DFT results

At the PBEsol level, the (100) surface of tetragonal ZnAcAsO (space group P4/nmm) (6.2 Å slab) shows a computed E_gap of 0.50 eV.

At the HISS level, tetragonal Sn₄AlAg₃Ca₂ (space group P-4m2) shows a near-Fermi-level density of states (DOS, window half-width ≈ 0.4 eV) of 0.169 states/eV per atom.

According to r2SCAN+SOC, the (0001) surface of trigonal Pd₆La₂B (space group P-3m1) (21.2 Å slab) has a near-Fermi-level density of states (DOS, window half-width ≈ 0.2 eV) of 0.337 states/eV per atom.

At the r2SCAN level, tetragonal ZnCd₇O₈ (space group P4/mmm) shows a unit-cell parameter a of 4.687 Å and a c-axis length of 9.334 Å.

At the r2SCAN+rVV10 level, In substituting for Sn in orthorhombic SrSnO3 (space group Pnma) (25% In) shows a net μ_spin per cell of 0.939 μB and a largest local spin magnetic moment μ_spin of 0.114 μB.

According to HSE06, the (11-20) surface of TiPo (space group P63/mmc) (3.7 Å film) has a work function of 3.75 eV.

At the vdW-DF-cx level, a neutral missing palladium atom (V_Pd) in trigonal Pd₂IrTe₆ (space group P-31m) (27-atom supercell, referenced to the pure elements) (remark: doubtful: it includes the strain energy of another functional's geometry) shows a ΔEf of 1.26 eV.

At the MGGAC level, niobium-site bismuth (Bi_Nb) (site 2 of 2) in trigonal MoNb₂SnS₈ (space group P3m1) (1 out of 6) (remark: doubtful: a missing or small moment may come from starting with too little spin, or none) shows a near-Fermi-level density of states (DOS, window half-width ≈ 0.4 eV) of 0.314 states/eV per atom, an electron spin polarization in an energy window around EF of 2.36 %, a net μ_spin per cell of 0.391 μB and a largest local spin magnetic moment μ_spin of 0.101 μB.